According to ωB97M-V//r2SCAN+rVV10, the reaction Hf(acac)2* + 2 F* → Hf vacancy + HfF2(acac)2(g) at a top Hf atom (originally bonded to 6 F; already out on the surface, 6.3 Å from its lattice site) on HfO2(-111) (monoclinic, fluorinated surface, 18.3 F/nm²) (rebuilt surface, 1.31 nm² simulation cell) (remark: not checked against measurements; the surface has many rebuilt forms, and lower ones may exist; the surface is metastable, as it has a lower form) has an energy change on desorption of the etch product of 3.81 eV.

At the ωB97M-V//r2SCAN+rVV10 level, the reaction Al(dmae)3* → Al vacancy + Al(dmae)3(g) (dmae = 2-dimethylaminoethoxide) at a top Al atom (originally bonded to 3 O and 3 F) on surface-fluorinated α-Al2O3(0001), 15.3 F nm⁻² (cell area 1.37 nm²) (remark: not checked against measurements; a state may be metastable; crowded by its periodic images) shows an energy change on desorption of the etch product of 3.61 eV.

According to HSE06-D3(BJ)//r2SCAN+rVV10, the reaction Hf(CNCH3)* + 4 Cl* → Hf vacancy + HfCl4(CNCH3)(g) at a top Hf atom (originally bonded to 4 O and 3 Cl) on chlorine-terminated m-HfO2(-111) with a Cl surface density of 9.2 nm⁻² (cell area 1.31 nm²) (remark: not checked against measurements; includes the strain of a crowded layer; may include a rearrangement of the surface) has an energy change on desorption of the etch product of 2.36 eV.

According to r2SCAN+rVV10, the reaction Fe(CH3CN)* + 2 Cl* → Fe vacancy + FeCl2(CH3CN)(g) at a top Fe atom (originally bonded to 5 Cl) on FeCl2(10-14) (1.50 nm² cell) (remark: not checked against measurements; includes a rearrangement of the surface; the vacancy's form may be peculiar to r2SCAN+rVV10) has an energy change on desorption of the etch product of 2.14 eV.